DFT results

With DFT-r2SCAN, we obtain for W2AlLiSi3N8 (No. 8) a shear modulus of 91 GPa and a modulus of elasticity of 228 GPa.